DFT results

compound	space group	system	functional	remark	result
monoclinic HfO₂	P2₁/c, No. 14	substitutional nickel on the hafnium site (NiHf), charge -2, spin 1, about C1 symmetry, nucleus: O with 3 Hf at 2.08 to 2.20 Å and 1 Ni at 2.30 Å, 2.3 Å from the atom with the most spin	r²SCAN on HSE06 geometries	in a test radical the isotropic part was over 25% off the all-electron value	a_iso(¹⁷O) -11.3 MHz; oxygen-17 anisotropic hyperfine constant b, defined by A∥ = a + 2b -3.16 MHz
α-quartz SiO₂	-	carbon interstitial (Cᵢ), charge -1, spin 1/2, about C1 symmetry, nucleus: O with 2 Si at 1.62 to 1.63 Å, 2.76 Å from the atom with the most spin	PBEsol on HSE06 geometries	-	a_iso(¹⁷O) -4.54 MHz; oxygen-17 anisotropic hyperfine constant b, defined by A∥ = a + 2b -2.43 MHz; C_Q(¹⁷O) -4.78 MHz; spin density integrated over the atom's Voronoi cell 0.015 electrons
bixbyite In₂O₃	Ia3̄, No. 206	substitutional sodium on the indium site (NaIn), charge -1, spin 1/2, on the In site with 6 O at a mean 2.18 Å, about C1 symmetry, nucleus: O with 4 In at 2.13 to 2.25 Å, 2.69 Å from the atom with the most spin	HSE06 hybrid DFT	this charge is never the stable one	a_iso(¹⁷O) -5.37 MHz; oxygen-17 anisotropic hyperfine constant b, defined by A∥ = a + 2b -10.9 MHz; C_Q(¹⁷O) -2.07 MHz; electric field gradient asymmetry parameter 0.63; spin density integrated over the atom's Voronoi cell 0.059 electrons; site-projected net spin of s character (PAW sphere) 0.001 electrons
InGaZnO₄	P2/m, No. 10	substitutional iridium on the gallium site (IrGa), Ga and Zn ordered in rows, charge +3, spin 1/2, about Cs symmetry, nucleus: O with 1 Ir at 1.79 Å, 1 Ga at 2.10 Å and 1 Zn at 2.22 Å, 1.79 Å from the atom with the most spin, mean of 2 alike	HSE06 hybrid DFT	-	a_iso(¹⁷O) -14.4 MHz; oxygen-17 anisotropic hyperfine constant b, defined by A∥ = a + 2b -27.0 MHz; C_Q(¹⁷O) 7.66 MHz; electric field gradient asymmetry parameter 0.77; spin density integrated over the atom's Voronoi cell 0.145 electrons; site-projected net spin of s character (PAW sphere) 0.003 electrons
HfZrO₄	Pc, No. 7	oxygen vacancy (VO), polar orthorhombic phase, Hf and Zr in alternate (001) planes, charge -1, spin 1/2, on the O site with 2 Hf and 2 Zr at a mean 2.19 Å, about C1 symmetry, nucleus: O with 2 Hf at 2.04 to 2.12 Å and 1 Zr at 2.15 Å, 4.39 Å from the atom with the most spin	HSE06 hybrid DFT	-	a_iso(¹⁷O) -7.29 MHz; oxygen-17 anisotropic hyperfine constant b, defined by A∥ = a + 2b -2.05 MHz; C_Q(¹⁷O) 1.43 MHz; electric field gradient asymmetry parameter 0.67; spin density integrated over the atom's Voronoi cell 0.028 electrons; site-projected net spin of s character (PAW sphere) 0.001 electrons
corundum (Al₂O₃)	-	hydrogen interstitial (Hᵢ), charge 0, spin 1/2, about S6 symmetry, nucleus: O with 4 Al at 1.86 to 1.97 Å, 4.64 Å from the atom with the most spin, mean of 6 alike	DD-PBE0 on HSE06 geometries	this charge is never the stable one	a_iso(¹⁷O) -1.38 MHz; oxygen-17 anisotropic hyperfine constant b, defined by A∥ = a + 2b -0.29 MHz; C_Q(¹⁷O) 2.35 MHz; spin density integrated over the atom's Voronoi cell 0.001 electrons
wurtzite ZnO	P6₃mc, No. 186	substitutional vanadium on the zinc site, charge +2, spin 1/2, about Cs symmetry, nucleus: O with 1 V at 1.80 Å and 3 Zn at 2.10 to 2.17 Å, 1.8 Å from the atom with the most spin	HSE06 hybrid DFT	-	a_iso(¹⁷O) 3.52 MHz; oxygen-17 anisotropic hyperfine constant b, defined by A∥ = a + 2b -5.30 MHz; C_Q(¹⁷O) 0.85 MHz; electric field gradient asymmetry parameter 0.47; spin density integrated over the atom's Voronoi cell 0.002 electrons; site-projected net spin of s character (PAW sphere) -0.001 electrons
beta-Ga2O3	C2/m	Cu on Ga's site, charge +1, spin 3/2, on the Ga site with 6 O at a mean 2.00 Å, about Cs symmetry, nucleus: O with 2 Ga at 1.93 Å and 1 Cu at 2.03 Å, 2.03 Å from the atom with the most spin	PBEsol on HSE06 geometries	not a gapped ground state in this method	a_iso(¹⁷O) -29.3 MHz; oxygen-17 anisotropic hyperfine constant b, defined by A∥ = a + 2b -19.9 MHz; C_Q(¹⁷O) -1.84 MHz; spin density integrated over the atom's Voronoi cell 0.524 electrons
HfSiO4	I41/amd	vacancy of O next to a vacancy of O, charge -1, spin 1/2, about C1 symmetry, nucleus: O with 1 Si at 1.60 Å and 2 Hf at 2.05 to 2.58 Å, 2.58 Å from the atom with the most spin	r²SCAN on HSE06 geometries	this charge is never the stable one; in a test radical the isotropic part was over 25% off the all-electron value	a_iso(¹⁷O) -12.5 MHz; oxygen-17 anisotropic hyperfine constant b, defined by A∥ = a + 2b -1.34 MHz
anatase TiO2	I41/amd	Cu on Ti's site, charge +2, spin 5/2, about Cs symmetry, nucleus: O with 3 Ti at 1.91 to 2.03 Å, 3.88 Å from the atom with the most spin, mean of 2 alike	PBEsol on HSE06 geometries	a lower, rearranged state exists	a_iso(¹⁷O) -1.71 MHz; oxygen-17 anisotropic hyperfine constant b, defined by A∥ = a + 2b -2.26 MHz; C_Q(¹⁷O) 1.15 MHz; spin density integrated over the atom's Voronoi cell 0.081 electrons